r2SCAN on r2SCAN+rVV10 geometries run on Ir(111), with a quarter layer of O in fcc hollows (2×2), surface Ir atom (bonded to H and 9 Ir; 1.2 Å below the adsorbate-free surface's top heavy atom) beside reacted PH3 (split into HP (on Ir and O), OH (with O from the slab, with no bond to the surface) and H (on Ir)), coverage 0.98 per nm² (remark: other products may be lower) finished: net Bader charge of the iridium atom in the ground state = -0.03 e, Bader atomic charge q(Ir) in the core-hole final state, hole charge counted = -0.19 e